{"formula": "rhombohedral Sn4S2SeTe", "sg": "R3m, #160", "xc": "DFT-HSE06", "remark": "doubtful: it includes the strain energy of another functional's geometry", "formation enthalpy [eV per atom]": -0.32}
{"formula": "tetragonal MnAu9Pt2", "sg": "P4/mmm, #123", "xc": "OFR2", "remark": "doubtful: it includes the strain energy of another functional's geometry", "formation enthalpy [eV per atom]": -0.01}
{"formula": "monoclinic La3LuTe2SeS", "sg": "Pm, #6", "xc": "MACE-MPA-0 (machine-learned potential)", "formation enthalpy [eV per atom]": -1.75}
{"formula": "monoclinic C8H7NS2", "sg": "P21, #4", "xc": "r²SCAN+D4", "formation enthalpy [eV per atom]": -0.01}
{"formula": "orthorhombic KAsS3", "sg": "Immm, #71", "xc": "DFT-PBEsol", "formation enthalpy [eV per atom]": -0.45}
{"formula": "Al5Te6", "sg": "C2/m", "xc": "DFT (LDA)", "formation enthalpy [eV per atom]": -0.35}
{"formula": "Cs2GeF6", "sg": "Fm-3m", "xc": "PET-MAD-S 1.6+D3(BJ) (machine-learned potential)", "formation enthalpy [eV per atom]": -3.06}
{"formula": "orthorhombic Ti2Br5F", "sg": "Amm2, #38", "xc": "SOGGA", "remark": "doubtful: it includes the strain energy of another functional's geometry", "formation enthalpy [eV per atom]": -1.68}